formula; space group; functional; remark; energy of mixing from Ca2CuO3 and Ca2CuS3 in the Immm structure [meV/atom]
Ca4Cu2S5O; C2/m; DFT (r2SCAN); doubtful: the cell and its end members may not have kept one structure; 22.71
Ca4Cu2S3O3; C2; DFT-PBEsol; doubtful: the cell and its end members may not have kept one structure; 86.13